1. m-O2Zr, Al_Zr–N_O center, charge +2, on the O site with 3 Zr at 2.05 to 2.16 Å, atom: Zr with 6 O at 2.03 to 2.25 Å and 1 N at 2.45 Å, 2.2 Å from the defect: PBEsol ΔSCF on r2SCAN geometries (remark: such values missed their lab check, which had only other elements) EB(Zr 3d) − EB(Zr 3d, perfect crystal) 0.25 eV
2. ordered Hf0.5Zr0.5O2 (#7), N_O, polar orthorhombic phase, Hf and Zr in alternate (001) planes, charge -1, on the O site with 2 Hf at 2.12 to 2.24 Å and 2 Zr at 2.15 to 2.26 Å, atom: Zr with 6 O at 2.08 to 2.29 Å and 1 N at 2.10 Å, 2.1 Å from the defect: r2SCAN ΔSCF (remark: such values missed their lab check, which had only other elements) EB(Zr 3d) − EB(Zr 3d, perfect crystal) -0.71 eV, initial-state term of ΔEB(Zr 3d) (defective minus perfect crystal) -0.56 eV, final-state contribution to the Zr 3d core-level shift relative to the perfect crystal -0.15 eV
3. orthorhombic Hf0.5Zr0.5O2(100) on amorphous SiO2, Zr atom (bonded to 6 O at 2.04 to 2.36 Å; 2.1 Å from the defect's centre; 6.3 Å into the orthorhombic Hf0.5Zr0.5O2 from the interface) at an O vacancy (charge 0; 5.7 Å into the orthorhombic Hf0.5Zr0.5O2 from the interface) in a stack: PBEsol ΔSCF on HSE06 geometries (remark: atoms' shifts narrowly missed their lab check; one small model of the interface; the alloy is an ordered stand-in) Zr 3d BE shift vs. the same atom without the defect -0.81 eV, Zr 3d core-level shift in the initial-state approximation, with respect to the same atom in the absence of the defect -0.25 eV, contribution of final-state screening to the zirconium 3d XPS shift compared with the same atom without the defect -0.56 eV